compound  symmetry  system  functional  remark  ²⁹Si A-tensor principal component of least magnitude [MHz]  intermediate-magnitude principal value of the ²⁹Si hyperfine tensor [MHz]  largest-magnitude principal component of A(²⁹Si) [MHz]
diamond cubic Si  Fd-3m  vacancy of Si next to interstitial Li, charge +1, spin 1, about Cs symmetry, nucleus: Si with 4 Si at 2.36 to 2.37 Å, 3.68 Å from the atom with the most spin, mean of 2 alike  HSE06  the isotropic part lacks core polarization  -8.58  -9.13  -16.7
alpha-quartz silica  -  Ge_{Si}-C_{O}, charge -1, spin 1/2, about C1 symmetry, nucleus: Si with 3 O at 1.63 to 1.65 Å and 1 C at 1.76 Å, 1.76 Å from the atom with the most spin  HSE06  the isotropic part lacks core polarization  39.1  47.5  49.2
β-silicon nitride  P63/m  C_{N}-B_{Si}, charge -1, spin 1/2, on the N site with 3 Si at a mean 1.73 Å, about Cs symmetry, nucleus: Si with 3 N at 1.74 to 1.76 Å and 1 C at 1.82 Å, 1.82 Å from the atom with the most spin, mean of 2 alike  HSE06  the isotropic part lacks core polarization  38.8  44.3  45.8
4H-silicon carbide  P63mc  V_{C} center, 4H polytype, charge -1, spin 1/2, on the quasi-cubic site of C, about Cs symmetry, nucleus: Si with 3 C at 1.95 to 2.07 Å and 1 Si at 2.55 Å, 2.77 Å from the atom with the most spin  HSE06  rough, as it's sensitive to the k-mesh; the isotropic part lacks core polarization  9.82  19.3  21.2
disilicon dinitride oxide (Si2N2O)  Cmc21  V_{N} center, charge -2, spin 1/2, about C1 symmetry, nucleus: Si with 1 O at 1.63 Å and 3 N at 1.72 to 1.74 Å, 5.13 Å from the atom with the most spin  HSE06  the isotropic part lacks core polarization  -40.3  -40.3  -45.5